* monoclinic ordered Cd0.75Zn0.25Se in No. 6, Au(Cd) center (site 1 of 3), 1 in every 12 substituted: vdW-DF calculated widest gap near the Fermi level 0.573 eV, calculated gap between filled and empty levels 0.000 eV
* tetragonal ZnIn2Se4 (zinc indium selenide) in No. 111, Te(Se) center, 1 in every 16 substituted: sX-LDA calculated widest gap near the Fermi level 1.323 eV, calculated gap between filled and empty levels 1.323 eV [experiment: undoped ZnIn2Se4 (thiogallate, I-4): band gap 1.74 eV (300 K, indirect, optical)]